Calculated properties

Q: What does r2SCAN give for AgIn$_{2}$BiS$_{2}$ (I-4m2, No. 119)?
A: The V/N is 28.8 Å³ per atom.